Calculated properties

Task: estimate the DFT (r2SCAN) result for Ba2CaAlGaP4 in Cm.
Answer: calculated bandgap energy 0.6 eV